First-principles data

triply charged cation [Rh(H₂O)₆]³⁺ in water, singlet state, octahedral geometry; B3LYP-D4/C-PCM with 12 explicit outer waters; average Rh–OH₂ bond length: 2.051 Å; average hydrogen-bond number ⟨N_HB⟩ (donor: solute, acceptor: outer waters): 12; average hydrogen-bond number ⟨N_HB⟩ (donor: outer waters, acceptor: solute): 3.3